1. amorphous oxide with a metal composition of In:Ga:Zn = 1:3:6, In atom (neighbours O at 2.11, 2.12, 2.15 and 2.21 Å; nearest metal Ga at 3.24 Å; 2.31 Å from the defect) with the most spin in its sphere at an O vacancy (charge +1; the missing O was bonded to 3 In and 1 Zn; nearest metals In at 2.3 Å, Zn at 2.5 Å, In at 2.5 Å, In at 2.6 Å and In at 3.0 Å): LAK on r2SCAN geometries (remark: a learned potential made the glass; it may ionize in a larger cell; this form is never the stable one in HSE06) s-projected atomic spin population (PAW sphere) 0.101 electrons, p-projected spin density integrated over the atomic PAW sphere 0.037 electrons, d contribution to the atomic spin moment inside the PAW sphere 0.004 electrons
2. low-density amorphous InGaZnO$_{4}$ (5.53 g/cm³), O atom (neighbours Zn at 1.95 Å (which has 4 O), Zn at 1.99 Å (5 O), In at 2.04 Å (5 O); 4.35 Å from the defect) at an O vacancy (charge +1; the missing O was bonded to 3 In and 1 Ga; nearest metals Ga at 2.2 Å, In at 2.3 Å, In at 2.4 Å, In at 2.8 Å and In at 3.0 Å): r2SCAN (remark: a learned potential made the glass; this form is never the stable one in HSE06) s-projected atomic spin population (PAW sphere) 0.004 electrons, p-projected spin density integrated over the atomic PAW sphere 0.087 electrons
3. non-crystalline Ga-Zn oxide of metal composition Ga:Zn = 1:5, Zn atom (neighbours O at 1.90, 1.93, 1.98 and 2.02 Å; nearest metal Zn at 2.73 Å; 4.25 Å from the defect) at an O vacancy (charge +1; the missing O was bonded to 1 Ga and 3 Zn; nearest metals Ga at 1.7 Å, Zn at 1.8 Å, Zn at 2.8 Å, Zn at 2.8 Å and Zn at 3.1 Å): LAK on r2SCAN geometries (remark: a learned potential made the glass; this form is never the stable one in HSE06) s-projected atomic spin population (PAW sphere) 0.004 electrons, p-projected spin density integrated over the atomic PAW sphere 0.004 electrons, d contribution to the atomic spin moment inside the PAW sphere 0.002 electrons
4. amorphous In-Ga-Zn oxide (In:Ga:Zn = 5:1:3), In atom (neighbours O at 2.11, 2.18, 2.19, 2.19, 2.28 and 2.52 Å; nearest metal Zn at 3.03 Å; 4.16 Å from the defect) at interstitial H (charge 0; as H on metal; nearest metals Zn at 1.7 Å, In at 2.2 Å, Zn at 2.6 Å, Ga at 3.0 Å and Ga at 3.2 Å): HSE06 on r2SCAN geometries (remark: a learned potential made the glass; the structure isn't a minimum in HSE06; this form is never the stable one in HSE06) s-projected atomic spin population (PAW sphere) -0.001 electrons, p-projected spin density integrated over the atomic PAW sphere 0.001 electrons, d contribution to the atomic spin moment inside the PAW sphere 0.000 electrons
5. non-crystalline In-Ga oxide of metal composition In:Ga = 2:1, O atom (neighbours In at 2.08 Å (which has 5 O), In at 2.16 Å (5 O), In at 2.17 Å (7 O), In at 2.38 Å (7 O); 2.75 Å from the defect) at an O vacancy (charge +1; the missing O was bonded to 4 In; nearest metals In at 1.9 Å, In at 2.1 Å, In at 2.3 Å, In at 2.5 Å and Ga at 3.4 Å): HSE06 on r2SCAN geometries (remark: a learned potential made the glass; it may ionize in a larger cell; this form is never the stable one in HSE06) s-projected atomic spin population (PAW sphere) 0.004 electrons, p-projected spin density integrated over the atomic PAW sphere 0.032 electrons
6. amorphous oxide with a metal composition of In:Ga:Zn = 3:2:1, H atom (neighbours Ga at 1.57 Å (which has 3 O), Zn at 1.93 Å (4 O); nearest O at 2.43 and 2.63 Å) at an O vacancy holding one H (charge 0; as H on metal; the missing O was bonded to 1 Ga and 3 Zn; nearest metals Zn at 1.7 Å, Ga at 1.8 Å, Zn at 2.0 Å, In at 3.2 Å and Ga at 3.5 Å): r2SCAN (remark: a learned potential made the glass; this form is never the stable one in HSE06) s-projected atomic spin population (PAW sphere) 0.001 electrons
7. amorphous In-Ga-Zn oxide (In:Ga:Zn = 2:3:1), In atom (neighbours O at 2.04, 2.11, 2.14, 2.20 and 2.25 Å; nearest metal Zn at 3.06 Å; 4.73 Å from the defect) at an O vacancy (charge +1; the missing O was bonded to 1 In, 1 Ga and 2 Zn; nearest metals Zn at 1.9 Å, Zn at 1.9 Å, Ga at 2.0 Å, In at 2.4 Å and In at 3.3 Å): r2SCAN (remark: a learned potential made the glass; the structure isn't a minimum in HSE06; this form is never the stable one in HSE06) s-projected atomic spin population (PAW sphere) 0.002 electrons, p-projected spin density integrated over the atomic PAW sphere 0.000 electrons, d contribution to the atomic spin moment inside the PAW sphere 0.000 electrons
8. non-crystalline In-Zn oxide of metal composition In:Zn = 1:5, O atom (neighbours Zn at 1.89 Å (which has 3 O), Zn at 1.91 Å (4 O), In at 2.03 Å (4 O); 3.22 Å from the defect) at an O vacancy (charge +1; the missing O was bonded to 1 In and 3 Zn; nearest metals Zn at 1.3 Å, Zn at 1.7 Å, Zn at 2.3 Å, In at 2.6 Å and Zn at 3.3 Å): r2SCAN (remark: a learned potential made the glass; it may ionize in a larger cell; this form is never the stable one in HSE06) s-projected atomic spin population (PAW sphere) 0.002 electrons, p-projected spin density integrated over the atomic PAW sphere 0.037 electrons
9. non-crystalline Ga-Zn oxide of metal composition Ga:Zn = 5:1, Ga atom (neighbours O at 1.82, 1.83, 1.86 and 1.88 Å; H at 2.19 Å; nearest metal Ga at 3.01 Å; 2.19 Å from the defect) at interstitial H (charge 0; as H on metal; nearest metals Zn at 1.9 Å, Ga at 1.9 Å, Ga at 2.2 Å, Ga at 2.9 Å and Zn at 2.9 Å): HSE06 on r2SCAN geometries (remark: a learned potential made the glass; this form is never the stable one in HSE06) s-projected atomic spin population (PAW sphere) -0.004 electrons, p-projected spin density integrated over the atomic PAW sphere -0.006 electrons, d contribution to the atomic spin moment inside the PAW sphere 0.000 electrons
10. amorphous In-Ga-Zn oxide (In:Ga:Zn = 1:3:2), In atom (neighbours O at 2.10, 2.14, 2.14, 2.23, 2.24 and 2.45 Å; nearest metal Ga at 3.09 Å; 2.8 Å from the defect) at interstitial H (charge 0; as H on metal; nearest metals Zn at 1.7 Å, Zn at 1.9 Å, Zn at 2.7 Å, In at 2.8 Å and Zn at 2.8 Å): r2SCAN (remark: a learned potential made the glass; this form is never the stable one in HSE06) s-projected atomic spin population (PAW sphere) -0.001 electrons, p-projected spin density integrated over the atomic PAW sphere -0.001 electrons, d contribution to the atomic spin moment inside the PAW sphere 0.000 electrons
11. amorphous Ga2O3, Ga atom (neighbours O at 1.84, 1.89, 1.91 and 1.94 Å; nearest metal Ga at 2.72 Å; 1.71 Å from the defect) at an O vacancy (charge +1; the missing O was bonded to 3 Ga; nearest metals Ga at 1.7 Å, Ga at 1.7 Å, Ga at 2.5 Å, Ga at 3.1 Å and Ga at 3.1 Å): LAK on r2SCAN geometries (remark: a learned potential made the glass; this form is never the stable one in HSE06) s-projected atomic spin population (PAW sphere) 0.042 electrons, p-projected spin density integrated over the atomic PAW sphere 0.048 electrons, d contribution to the atomic spin moment inside the PAW sphere 0.017 electrons
12. amorphous In-Zn oxide (In:Zn = 1:1), O atom (neighbours Zn at 2.04 Å (which has 4 O), In at 2.09 Å (4 O), In at 2.21 Å (6 O), In at 2.26 Å (6 O); 3.61 Å from the defect) at an O vacancy (charge +1; the missing O was bonded to 2 In and 1 Zn; nearest metals In at 2.0 Å, Zn at 2.1 Å, In at 2.2 Å, In at 3.1 Å and In at 3.3 Å): r2SCAN (remark: a learned potential made the glass; it may ionize in a larger cell; this form is never the stable one in HSE06) s-projected atomic spin population (PAW sphere) 0.003 electrons, p-projected spin density integrated over the atomic PAW sphere 0.036 electrons
13. amorphous In-Zn oxide (In:Zn = 1:3), Zn atom (neighbours O at 1.94, 2.00 and 2.00 Å; nearest metal Zn at 2.84 Å; 1.94 Å from the defect) with the most spin in its sphere at an O vacancy (charge +1; the missing O was bonded to 1 In and 3 Zn; nearest metals Zn at 1.9 Å, Zn at 2.0 Å, Zn at 2.1 Å, In at 2.2 Å and Zn at 3.1 Å): LAK on r2SCAN geometries (remark: a learned potential made the glass; it may ionize in a larger cell; this form is never the stable one in HSE06) s-projected atomic spin population (PAW sphere) 0.064 electrons, p-projected spin density integrated over the atomic PAW sphere 0.059 electrons, d contribution to the atomic spin moment inside the PAW sphere -0.006 electrons
14. amorphous oxide with a metal composition of In:Ga:Zn = 3:1:2, In atom (neighbours O at 2.14, 2.16, 2.18, 2.19, 2.27 and 2.28 Å; nearest metal Zn at 3.24 Å; 4.91 Å from the defect) at an O vacancy (charge +1; the missing O was bonded to 3 In; nearest metals In at 2.1 Å, In at 2.3 Å, In at 3.0 Å, Zn at 3.4 Å and Zn at 3.4 Å): r2SCAN (remark: a learned potential made the glass; it may ionize in a larger cell; this form is never the stable one in HSE06) s-projected atomic spin population (PAW sphere) 0.003 electrons, p-projected spin density integrated over the atomic PAW sphere 0.001 electrons, d contribution to the atomic spin moment inside the PAW sphere 0.001 electrons
15. amorphous oxide with a metal composition of In:Ga:Zn = 1:2:1, H atom (neighbours Zn at 1.72 Å (which has 4 O); nearest O at 2.29 and 2.31 Å) with the most spin in its sphere at interstitial H (charge 0; as H on metal; nearest metals Zn at 1.7 Å, Ga at 2.3 Å, Ga at 2.6 Å, Ga at 2.9 Å and Ga at 3.0 Å): LAK on r2SCAN geometries (remark: a learned potential made the glass; this form is never the stable one in HSE06) s-projected atomic spin population (PAW sphere) 0.264 electrons
16. amorphous oxide with a metal composition of In:Ga:Zn = 10:1:1, O atom (neighbours In at 2.09 Å (which has 3 O), In at 2.20 Å (5 O), In at 2.27 Å (6 O), In at 2.31 Å (6 O); 3.32 Å from the defect) at an O vacancy (charge +1; the missing O was bonded to 3 In; nearest metals In at 1.7 Å, In at 2.1 Å, In at 2.7 Å, In at 3.0 Å and In at 3.5 Å): HSE06 on r2SCAN geometries (remark: a learned potential made the glass; the structure isn't a minimum in HSE06; this form is never the stable one in HSE06) s-projected atomic spin population (PAW sphere) 0.004 electrons, p-projected spin density integrated over the atomic PAW sphere 0.058 electrons
17. non-crystalline Ga-Zn oxide of metal composition Ga:Zn = 1:1, Zn atom (neighbours O at 1.89, 1.97 and 2.02 Å; nearest metal Ga at 2.78 Å; 1.72 Å from the defect) at an O vacancy (charge +1; the missing O was bonded to 1 Ga and 2 Zn; nearest metals Zn at 1.7 Å, Ga at 1.9 Å, Zn at 2.1 Å, Ga at 3.1 Å and Ga at 3.4 Å): HSE06 on r2SCAN geometries (remark: a learned potential made the glass; this form is never the stable one in HSE06) s-projected atomic spin population (PAW sphere) 0.036 electrons, p-projected spin density integrated over the atomic PAW sphere 0.053 electrons, d contribution to the atomic spin moment inside the PAW sphere 0.015 electrons
18. amorphous oxide with a metal composition of In:Ga:Zn = 2:2:1, O atom (neighbours Zn at 2.01 Å (which has 4 O), Ga at 2.09 Å (5 O), In at 2.16 Å (6 O), In at 2.31 Å (6 O); 2.51 Å from the defect) at interstitial H (charge 0; as H on metal; nearest metals Zn at 1.7 Å, Ga at 1.9 Å, In at 2.9 Å, Ga at 3.1 Å and In at 3.1 Å): HSE06 on r2SCAN geometries (remark: a learned potential made the glass; the structure isn't a minimum in HSE06; this form is never the stable one in HSE06) s-projected atomic spin population (PAW sphere) 0.003 electrons, p-projected spin density integrated over the atomic PAW sphere 0.118 electrons
19. amorphous oxide with a metal composition of In:Ga:Zn = 1:1:2, In atom (neighbours O at 2.04, 2.10, 2.10, 2.25 and 2.37 Å; nearest metal Ga at 2.97 Å; 2.33 Å from the defect) at an O vacancy (charge +1; the missing O was bonded to 1 In and 2 Ga; nearest metals Ga at 1.8 Å, Ga at 1.8 Å, In at 2.3 Å, Zn at 3.1 Å and Ga at 3.4 Å): HSE06 on r2SCAN geometries (remark: a learned potential made the glass; this form is never the stable one in HSE06) s-projected atomic spin population (PAW sphere) 0.000 electrons, p-projected spin density integrated over the atomic PAW sphere 0.003 electrons, d contribution to the atomic spin moment inside the PAW sphere 0.005 electrons
20. amorphous oxide with a metal composition of In:Ga:Zn = 2:1:1, In atom (neighbours O at 2.10, 2.24, 2.26, 2.27, 2.31 and 2.35 Å; nearest metal Ga at 3.10 Å; 4.53 Å from the defect) at an O vacancy (charge +1; the missing O was bonded to 2 In and 1 Ga; nearest metals In at 2.0 Å, In at 2.1 Å, Ga at 2.8 Å, Zn at 3.7 Å and Ga at 3.8 Å): r2SCAN (remark: a learned potential made the glass; this form is never the stable one in HSE06) s-projected atomic spin population (PAW sphere) 0.001 electrons, p-projected spin density integrated over the atomic PAW sphere 0.000 electrons, d contribution to the atomic spin moment inside the PAW sphere 0.000 electrons
21. amorphous oxide with a metal composition of In:Ga:Zn = 2:1:3, H atom (neighbours Zn at 1.70 Å (which has 4 O), In at 2.02 Å (5 O); nearest O at 2.28 and 2.49 Å) with the most spin in its sphere at interstitial H (charge 0; as H on metal; nearest metals Zn at 1.7 Å, In at 2.0 Å, Zn at 2.8 Å, Zn at 2.9 Å and Zn at 3.0 Å): LAK on r2SCAN geometries (remark: a learned potential made the glass; the structure isn't a minimum in HSE06; this form is never the stable one in HSE06) s-projected atomic spin population (PAW sphere) 0.174 electrons
22. amorphous oxide with a metal composition of In:Ga:Zn = 3:1:1, In atom (neighbours O at 2.09, 2.13, 2.17, 2.18, 2.21 and 2.55 Å; nearest metal In at 3.13 Å; 5.32 Å from the defect) at an O vacancy (charge +1; the missing O was bonded to 4 In; nearest metals In at 2.1 Å, In at 2.2 Å, In at 2.5 Å, In at 2.6 Å and In at 3.6 Å): r2SCAN (remark: a learned potential made the glass; the structure isn't a minimum in HSE06; this form is never the stable one in HSE06) s-projected atomic spin population (PAW sphere) 0.002 electrons, p-projected spin density integrated over the atomic PAW sphere 0.001 electrons, d contribution to the atomic spin moment inside the PAW sphere 0.000 electrons
23. non-crystalline In-Ga oxide of metal composition In:Ga = 1:5, H atom (neighbours Ga at 1.69 Å (which has 4 O), Ga at 1.82 Å (4 O); nearest O at 2.65 and 2.68 Å) at an O vacancy holding one H (charge 0; as H on metal; the missing O was bonded to 3 Ga; nearest metals Ga at 1.9 Å, Ga at 1.9 Å, Ga at 2.0 Å, Ga at 3.1 Å and Ga at 3.6 Å): HSE06 on r2SCAN geometries (remark: a learned potential made the glass; this form is never the stable one in HSE06) s-projected atomic spin population (PAW sphere) 0.019 electrons
24. non-crystalline In-Ga oxide of metal composition In:Ga = 1:1, Ga atom (neighbours O at 1.84, 1.88, 1.88 and 1.90 Å; nearest metal Ga at 3.07 Å; 4.72 Å from the defect) at an O vacancy (charge +1; the missing O was bonded to 3 Ga; nearest metals Ga at 1.8 Å, Ga at 2.5 Å, Ga at 2.7 Å, In at 3.0 Å and Ga at 3.3 Å): r2SCAN (remark: a learned potential made the glass; it may ionize in a larger cell; this form is never the stable one in HSE06) s-projected atomic spin population (PAW sphere) 0.008 electrons, p-projected spin density integrated over the atomic PAW sphere 0.004 electrons, d contribution to the atomic spin moment inside the PAW sphere 0.001 electrons